- Sr2CrO3 (space group Immm), double counting: following, kelvin: 600: PBEsol+DMFT at 600 K, paramagnetic DMFT-calculated electronic gap of the paramagnet 2.1 eV, largest dynamically screened local magnetic moment along a single axis in the paramagnetic phase (DMFT) 3.8 μ_B, max. local √⟨m_z²⟩ (DMFT) 3.88 μ_B
- BaCu2Te2 (space group Pnma): r2SCAN+rVV10 rigidity modulus 25 GPa, modulus of elasticity 66 GPa
- PtTe2Br6 (space group P-1): HSE computed minimum direct energy gap 2.20 eV
- PrSiB3 (space group Pmmm), spin-paired calculation: GGA-PBE atomic volume 13 Å³ per atom
- Ba2C2S (space group P4/nmm), start: HSE06: G0W0@HSE06 minimum direct G0W0 band gap (HSE06 starting point) 4.09 eV, minimum direct gap minus fundamental gap (G0W0 on HSE06) 0.25 eV
- IrSbP (space group P2_1): r2SCAN+rVV10 mass density 10.35 g/cm³, cohesive energy 5.20 eV per atom
- Ba2SnOS3 (space group Ama2): HSE computed E_gap 3.0 eV
- beryllium carbonate (space group P2_12_12_1): r²SCAN mass density 2.26 g/cm³, energy above the convex hull of competing phases 31 meV per atom, cohesive energy 6.02 eV per atom
- KV3O6(SeO3)2 (space group P6_3): r2SCAN+rVV10 mass density 3.71 g/cm³, energy above the convex hull of competing phases -13 meV per atom, cohesive energy 5.05 eV per atom
- YCuAs2 (space group P2_1/m): r²SCAN B0 92 GPa
- Ni3O4 (space group Fd-3m), double counting: fixed, kelvin: 600: PBEsol+DMFT at 600 K with no U on the anions and a fixed double counting share of the density of states projected onto magnetic ions at the poorer gap edge in dynamical mean-field theory (0 if there is no gap or a wide band sets it) 0.0 %
- (SO2)(SF3)(SO3F) (space group P1): r2SCAN+D4 enthalpy of formation -1.4 eV per atom
- LuBiTa2O8 (space group P2): r²SCAN atomic volume 13 Å³ per atom
- potassium ozonide (space group I4/mcm): r2SCAN+rVV10 enthalpy of formation -0.7 eV per atom; vs measured: formation enthalpy = -62.2 kcal/mol, or -0.674 eV/atom (298 K)
- thallium(I) borohydride (space group F-43m): r²SCAN enthalpy of formation -0.1 eV per atom
- TiNiAl (space group P-62m): r²SCAN rigidity modulus 77.9 GPa, modulus of elasticity 201 GPa